{"formula": "Σ11 (77-1)/(-5-57)[1-10] asymmetric tilt grain boundary in diamond-cubic C", "xc": "r2SCAN meta-GGA", "remark": "from thin grains and few k-points, so it can be tenths of an eV off; the two grains' band edges are offset, which narrows the gap; a lower structure may exist", "highest occupied level relative to the bulk valence band maximum [eV]": -0.31, "lowest unoccupied state energy referenced to the bulk conduction-band minimum [eV]": -0.36}
{"formula": "Sc5Re2C7", "sg": "Cmmm", "case": "r²SCAN meta-GGA geometry, axes labelled b, a, c from longest to shortest", "xc": "PBEsol + Boltzmann transport with a constant mean free path", "remark": "the same calculation in r2SCAN missed its lab check; so anisotropic that a polycrystal's value can lie far from the mean", "apparent carrier concentration from the magnitude of the mean Hall coefficient at 295 K [×10²² cm⁻³]": 0.897, "Hall mobility per nanometre of carrier mean free path (T = 295 K) [cm²/(V s)]": 2.42}
{"formula": "bare (110) face of molybdenum", "case": "reaction Mo(NtBu)2(NMe2)2 → Mo(NtBu)2(NMe2)* + NMe2* (Mo(NtBu)2(NMe2)2 = bis(tert-butylimido)bis(dimethylamido)molybdenum) at a full inhibitor layer of 3-hexyne (bound by hexyne → C6H9* + ½ H2; 3.3 per nm²), less one molecule per cell,, lateral cell area: 1.54 nm²", "xc": "rev-vdW-DF2//r2SCAN+rVV10", "remark": "not checked against measurements; a product has no bond to the surface, and might desorb", "reaction energy to the adsorbed products, relative to the separated reactants [eV]": 0.06}
{"formula": "amorphous multicomponent oxide with In, Ga and Zn cations in a mole ratio of 1:1:4", "case": "O atom (bonded to 1 In, 1 Ga and 1 Zn; 2.75 Å from the defect) at an O vacancy (charge 0; the missing O was bonded to 2 Ga and 1 Zn; nearest metals Ga at 1.4 Å, Ga at 1.6 Å, Zn at 1.7 Å, Ga at 3.1 Å and Ga at 3.5 Å)", "xc": "r2SCAN meta-GGA", "remark": "not checked against measurements; a learned potential made the glass; with the core hole its sign may differ", "ΔEB(O 1s, initial state) with respect to the pristine-film O average [eV]": -0.18, "initial-state O 1s core-level binding energy shift relative to the same atom in the defect-free structure [eV]": -0.15}
{"formula": "additional C atom in a-TiSi", "case": "in one cell, at the highest saddle of the easiest endless path, with nearby atoms Si 1.89, Ti 1.99, Ti 2.00, Ti 2.08 Å away", "xc": "r2SCAN meta-GGA", "remark": "a learned potential made the glass; no mode is imaginary here, as the unstable one also moves the host", "lowest of the three normal-mode frequencies of carbon in a rigid host [cm⁻¹]": 19, "middle of the three C normal-mode frequencies in a rigid host [cm⁻¹]": 589, "C vibrational frequency (frozen host, highest of three modes) [cm⁻¹]": 646}
{"formula": "electron-attachment-induced fragmentation of gaseous Te(NH2) into NH2⁻ and a neutral tellurium atom", "xc": "ωB97M-V//ωB97X-D3(BJ)", "remark": "not checked against measurements", "thermochemical reaction threshold ΔE(0 K) [eV]": 1.57}
{"formula": "amorphous InGaZnO4 surface at a coverage of 6.9 OH per nm²", "case": "Cl atom (in Cl3Ti; bonded to Ti, and to Ga of the surface) of the adsorbed product of the step O-H* + TiCl4 → O-TiCl3* + HCl, areal coverage of 0.86 per square nanometer", "xc": "r2SCAN ΔSCF on r2SCAN+rVV10 geometries", "remark": "its lab check passed, but had no case like this; one small patch, and a learned potential made the glass; the surface is metastable, as it has a lower form; the product may have lower forms", "Cl 2p3/2 XPS binding energy referred to the vacuum level of the surface before adsorption and calibrated to a single measured peak [eV]": 204.13}
{"formula": "bixbyite yttria", "case": "yttrium vacancy, charge 0, spin 1/2, on the Y site with 6 O at a mean 2.28 Å, about C2 symmetry, nucleus: Y with 6 O at 2.23 to 2.35 Å, 5.02 Å from the atom with the most spin, mean of 2 alike", "xc": "DD-PBE0 on HSE06 geometries", "remark": "the isotropic part lacks core polarization", "⁸⁹Y isotropic hyperfine coupling constant [MHz]": -0.75, "anisotropic ⁸⁹Y hyperfine parameter b (A∥ = a + 2b) [MHz]": -0.16}
{"formula": "Zn-doped monoclinic ZrO2 (P21/c) with Zn on 9.38% of cation sites and charge-compensating vacancies on 4.69% of O sites", "case": "stress-free, Zr29Zn3O61 SQS supercell, one configuration", "xc": "r2SCAN+rVV10", "⟨ε^S⟩, static relative permittivity": 19.4, "smallest principal value of εr^S (static)": 17.0, "intermediate principal static κ at fixed strain": 20.3, "ε_max^S (static, largest principal value)": 20.8}
{"formula": "3C-silicon carbide", "sg": "F-43m", "case": "boron dopant on a silicon site, 3C host, spin-1/2 center in the 0 charge state, symmetry close to C_3v", "xc": "HSE06 hybrid DFT", "total spin-up minus spin-down population of the B atoms [electrons]": 0.03, "total spin-up minus spin-down population of the C atoms [electrons]": 0.91, "total spin-up minus spin-down population of the Si atoms [electrons]": 0.06}
{"formula": "Mo(NH2)Cp2 adsorbed on Mo/N-terminated β-Mo2N(001)", "xc": "rev-vdW-DF2", "remark": "this method missed its lab check", "ΔEf [Mo(s), CH4(g), NH3(g), H2(g) reference] [eV]": 8.13}
{"formula": "wurtzite AlN with Sc on 50% of the cation sites", "case": "(0001) film at -1% biaxial strain, one quasi-random Al24Sc24N48 cell, uniform polarization reversal through the layered hexagonal structure", "xc": "r2SCAN+rVV10", "remark": "this method missed its lab check; real films switch at far lower fields", "Ec,int from the path's maximum slope, forward direction [MV/cm]": 14.0, "backward intrinsic coercive field (maximum-slope estimate from the switching path) [MV/cm]": 13.6}
{"formula": "Al2O3 on Si(001)", "case": "O atom (bonded to 2 Al at 1.69 to 1.71 Å with an angle of 121°; 2.5 Å into the amorphous Al2O3 from the interface) in a stack", "xc": "HSE06 ΔSCF", "remark": "atoms' shifts narrowly missed their lab check; one small model of the interface", "O 1s BE shift (reference: mean peak position inside the amorphous Al2O3 film) [eV]": -1.16}
{"formula": "a free-standing (001) film of 8 cation layers cut from polar orthorhombic (Pca21) HfO2", "case": "polar axis c, with 2 × (O replaced by 2 F) on each face per 26 Å² cell, faces named by its polarization as cut", "xc": "r2SCAN+rVV10", "remark": "not checked against measurements; the film left that phase as it relaxed, and what it became depends on the search", "expansion (+) or contraction (−) of the 7–8 cation layer spacing relative to bulk (numbering starts at the face the polarization points toward) [%]": 11.6}
{"formula": "isolated slab with 16 metal-atom layers built from bulk P21/c ZrO2 in the (-101) orientation", "case": "zero adsorbate coverage", "xc": "one-shot HSE06 on r2SCAN+rVV10 orbitals and geometries", "remark": "not checked against measurements", "γ_surf (mean of both faces) [J m-2]": 1.4, "total energy relative to the bulk m-phase (P21/c) [meV per cation]": 188.2}
{"formula": "amorphous In-Ga-Zn oxide (In:Ga:Zn = 3:1:2)", "case": "O atom (bonded to 1 In and 2 Zn; to 1 In and 3 Zn without the defect; 1.54 Å from the defect) at an O vacancy holding two H (charge +2; as one H on metal and a hydroxyl; the missing O was bonded to 1 In, 1 Ga and 2 Zn; nearest metals Zn at 1.7 Å, Ga at 2.0 Å, Zn at 2.1 Å, In at 3.0 Å and Ga at 3.4 Å)", "xc": "r2SCAN meta-GGA", "remark": "such values missed their lab check; a learned potential made the glass; includes a lasting rearrangement of the glass", "¹⁷O C_Q [MHz]": 3.42, "η (EFG)": 0.15}